With r2SCAN, we obtain for CaThSc2Si2 [P4/nmm] (remark: the magnetic order is undecided) a lead of parallel spins over the best other order of 1 meV per magnetic atom.